r²SCAN predicts that TiMn2C (P4/nmm) has a shear modulus of 115 GPa, a Young's modulus of 265 GPa, a Poisson ratio of 0.16, a density of 5.83 g/cm³, a hydrostatic bulk modulus of 128 GPa and a universal anisotropy index of 0.21.